Simulation summary

Within transition-state theory on r²SCAN+rVV10, the reaction H* + H* → H2(g) (recombinative desorption) at neighbouring atoms of two dimers in one row (Si-H and Si-H) on H-covered 2×1 Si0.5Ge0.5(001) surface (slab model with a 2.46 nm² lateral cell) (remark: this method missed its lab check on barriers; one random arrangement of the alloy) is found to have a log10 of the rate constant in s⁻¹ at 400 °C of -3.2, a log10 of the rate constant in s⁻¹ at 600 °C of 0.8, a log10 of the rate constant in s⁻¹ at 800 °C of 3.3 and a log10 of the rate constant in s⁻¹ at 1000 °C of 5.1. Within transition-state theory on ωB97M-V//r²SCAN+rVV10 with a CCSD(T) cluster correction, the reaction O-Sn(NMe2)3* → O-SnH(NMe2)2* + MeN=CH2 (β-hydride elimination; following O-H* + Sn(NMe2)4 → O-Sn(NMe2)3* + HNMe2; the grafted Sn is bonded to one O of the surface) on alpha-cristobalite SiO2 (101) surface, single silanol coverage 4.9 /nm² (slab model with a 1.63 nm² lateral cell) (remark: not checked against measurements) is found to have a log10 of the rate constant in s⁻¹ at 100 °C of -18.0, a log10 of the rate constant in s⁻¹ at 200 °C of -11.4, a log10 of the rate constant in s⁻¹ at 300 °C of -7.1 and a log10 of the rate constant in s⁻¹ at 400 °C of -4.1.